DFT results

[r²SCAN+rVV10] YF3 (010), ligand transfer F* + Sn(acac)2 → acac* + SnF(acac), which hands acac to a top Y atom (originally bonded to 8 F), 1.66 nm² supercell: O-Y distance of the newly formed bond in the product = 2.21 Å